Compound & Space group & System & Theory & Remark & Result \\
\hline
LiRuO3 & R-3 & - & r²SCAN & - & max. atomic moment 1.44 Bohr magnetons; magnetic polarization J 0.00 T; min(E$_{non}$-FM) − E$_{FM}$ -114 meV per magnetic atom \\
NiRhAl2 & Fm-3m & (111) surface, no spin & r2SCAN+rVV10 & - & surface energy per unit area 2.16 J/m² \\
LaO$_{24}$Sb$_2$W$_4$Y$_5$ & P2 & - & r²SCAN & - & volume per atom 13.0 Å³ per atom \\
GeLiMgS$_3$ & P-31m & - & r2SCAN+rVV10 & - & volume per atom 18.6 Å³ per atom \\
N$_{17}$Sc$_{18}$Sn$_4$(0001) surface & P-3m1 & - & r2SCAN+rVV10 & - & surface energy per unit area 0.52 J/m² \\
Ni2PtAl3 & Cmmm & interstitial He & r²SCAN & in a cell of 18 atoms & binding energy of a single interstitial He atom -0.97 eV; volume occupied by a single inserted He atom 2.0 Å3 \\
CsSc$_3$Se$_6$Th$_2$ & P-3m1 & - & r²SCAN & - & volume per atom 25.0 Å³ per atom \\
C15 Al$_2$Gd(211) surface & - & - & r²SCAN & - & surface energy per unit area 1.37 J/m² \\
Ti2Mo3N6 & P63/mcm & (10-12) surface & r²SCAN & - & surface energy per unit area 1.66 J/m² \\
Mn$_4$Pt$_5$ & I4/mmm & - & LDA & - & volume per atom 13.4 Å³ per atom \\
potassium cuprate(III) & Cmcm & - & G₀W₀@r2SCAN & - & calculated direct–fundamental quasiparticle gap difference (G₀W₀, electron–hole interaction neglected) 0.41 eV \\
PdS$_4$Zr$_2$ & C2/m & - & HSE06 with spin-orbit coupling & - & calculated energy gap 1.00 eV \\
InMoNbO$_7$ & P-3 & - & r2SCAN+rVV10 & - & net magnetic moment μ 0.00 μB per atom \\
CoGe$_2$Y & Cmcm & - & r²SCAN & - & calculated energy gap 0.00 eV \\
CHfNTi & P4/nmm & - & r²SCAN & - & bulk modulus K 260 GPa \\
O$_7$SrTi$_3$ & Cm & H interstitial & r2SCAN, against HSE06's band edges & - & E$_C$ − E$_D$ 0.29 eV; depth of the defect's deepest level from the nearer band edge 0.29 eV; H⁺ interstitial formation energy at the top of the valence band (chemical potential from H$_2$ gas) -2.48 eV \\
Al$_2$Re(001) surface & Immm & - & r²SCAN & - & surface energy per unit area 1.42 J/m² \\
BaRh$_2$Sn(0001) surface & P6$_3$/mmc & - & r²SCAN & - & E$_{vac}$ − E$_F$ 1.67 eV \\
Fe2P-type GePt$_2$ & - & - & r²SCAN & - & ρ 16.55 g/cm^3; cohesive energy per atom 5.44 eV atom⁻¹; total density of states (TDOS) at E$_F$ 0.19 per eV per atom \\
NaBa2Y3Ag3Te9 & Cmcm & (130) surface & r²SCAN & - & surface energy per unit area 0.38 J/m² \\
dicobalt trioxide & R-3c & - & r2SCAN+U & - & volume per atom 8.5 Å³ per atom \\
Ba$_3$O$_{12}$PbSn$_4$ & P4mm & - & r²SCAN & - & shallow-donor binding energy in the hydrogenic effective-mass approximation 4.4 meV; a$_B$* of a hydrogen-like donor 54.8 Å; ε$_{static}$ (point-charge screening) 30.5 \\
CuO$_2$Y & Pnma & spin-restricted & r2SCAN+U & - & E$_{form}$ -2.66 eV atom⁻¹ \\
Al$_4$Bi$_2$Ti$_7$ & P2$_1$/m & - & r²SCAN & the magnetic order is undecided & max. atomic moment 0.85 Bohr magnetons; magnetic polarization J 0.00 T; magnitude of the spin polarization at the Fermi level 0.00 % \\